{"compound": "Sn6CuAu5", "space_group": "P-31m, #162", "system": "(10-10)-oriented surface, 19.3 Å film", "method": "optPBE-vdW", "work function Φ [eV]": 4.60}
{"compound": "Y2PtTe", "space_group": "R-3m", "system": "(10-10) surface, 10.6 Å film", "method": "DFT-PBEsol", "work function Φ [eV]": 3.45}
{"compound": "Sc2HfB6", "space_group": "P6/mmm", "system": "(10-10) surface, 9.4 Å film", "method": "r2SCAN+SOC", "work function Φ [eV]": 3.75}
{"compound": "In2Pd5Ge", "space_group": "Pbam, #55", "system": "(100)-oriented surface, 8.4 Å film", "method": "DFT-HSE06", "work function Φ [eV]": 4.51}
{"compound": "AlCu2PtSc4", "space_group": "R-3m, #166", "system": "(11-20)-oriented surface, 6.9 Å film", "method": "DFT-r2SCAN", "work function Φ [eV]": 3.76}
{"compound": "Ni3CoFe", "space_group": "Cmcm, #63", "system": "(001)-oriented surface, 3.5 Å film", "method": "HISS", "remark": "doubtful: the run may have ended in a false, metastable or unconverged electronic or spin state", "work function Φ [eV]": 4.08}
{"compound": "AgCu5Zn4", "space_group": "P4/mmm", "system": "(101) surface, 8.6 Å film", "method": "DFT-PBEsol", "work function Φ [eV]": 4.32}
{"compound": "AgCu3", "system": "(110) film, about 8 Å thick ({100} on the underlying cubic axes), with Pt for the outermost Ag", "method": "DFT-HSE06", "work function Φ [eV]": 4.69}
{"compound": "CaPb", "space_group": "P4/mmm", "system": "(110) surface, 5.0 Å film", "method": "SOGGA", "work function Φ [eV]": 2.70}
{"compound": "Zn5AgSc4", "space_group": "P4/mmm, #123", "system": "(110)-oriented surface, 6.9 Å film", "method": "DFT-HSE06", "work function Φ [eV]": 3.96}
{"compound": "Zr2O", "space_group": "P42/mnm, #136", "system": "(001)-oriented surface, 8.1 Å film", "method": "DFT-PBEsol", "work function Φ [eV]": 3.36}
{"compound": "GaNiY", "space_group": "Pnma, #62", "system": "(010)-oriented surface, 6.4 Å film", "method": "DFT-PBEsol", "work function Φ [eV]": 3.90}
{"compound": "PtSn4-type Sn4Ir", "system": "(010)-oriented surface, 17.2 Å film", "method": "DFT-HSE06", "work function Φ [eV]": 4.48}
{"compound": "FeIr2Ni8", "space_group": "C2/m", "system": "(110) surface, 6.8 Å film", "method": "DFT-r2SCAN", "remark": "doubtful", "work function Φ [eV]": 4.70}
{"compound": "Sc7Ge2Te2", "space_group": "Imm2, #44", "system": "(010)-oriented surface, 6.9 Å film", "method": "DFT-r2SCAN", "work function Φ [eV]": 3.94}
{"compound": "CuAgLa2", "space_group": "Pmn21, #31", "system": "(010)-oriented surface, 22.4 Å film", "method": "DFT-r2SCAN", "work function Φ [eV]": 2.39}